Computed values

bare W(110), full inhibitor layer of pinacolborane (bound by HBpin → BC6H12O2* + ½ H2), 1.48 nm² cell, 2.7 molecules per nm² by r2SCAN+rVV10 -> diameter of the largest opening between the molecules 1.4 Å